Compound & Space group & System & Theory & D(E) averaged from about 0.4 eV below to about 0.4 eV above E_F [states/eV per atom] \\
\hline
filled skutterudite Fe4LaP12 & - & V_P⁰ defect, 34-atom host supercell & LDA & 0.263 \\
AlNb2TaCN3 & Pmm2, No. 25 & - & PBE & 0.349 \\
NbWS4 & - & V substituting for Nb in a sheet, 1 in 6 & PBE & 0.435 \\
Al13Os4 & C2/m & - & r2SCAN+rVV10 & 0.229 \\
HfTiCN & Pm, No. 6 & Cl_C defect (site 3 of 4), 12.5% Cl-doped & PBEsol & 0.323 \\
Ti6CN5 & P-1, No. 2 & - & r²SCAN & 0.384 \\
Ni3IrGeSi3 & Pm, No. 6 & Sb_Si defect (next to 2 Ge, 1 Ir and 5 Ni), 8.33% Sb-doped & PBEsol & 0.299 \\
TiVGe2Si2 & F222 & neutral Ge vacancy, 36-atom cell & r2SCAN+rVV10+SOC & 0.407 \\
NiAs-type NiTe & P63/mmc & (11-20) surface, 9.9 Å film & PBE & 0.712 \\
AlRu & R-3m, No. 166 & at a (111) biaxial strain of +1% & r²SCAN & 0.710 \\
NbTaHfC3 & P3m1, No. 156 & H_i⁰ defect, 24-atom host supercell & LAK & 0.238 \\
Si3CGe2 & Imm2 & under +1.6% of biaxial strain in the (001) plane (on the ordered crystal's own axes) & GFN1-xTB (tight binding) & 0.088 \\